compound & space group & method & remark & ΔE_mix vs. P4/mmm Sc₂NiGa and P4/mmm Lu₂NiGa [meV per atom] \\
\hline
LuSc₃Ni₂Ga₂ & No. 107 & BEEF-vdW & doubtful: it includes the strain energy of another functional's geometry & 5.591 \\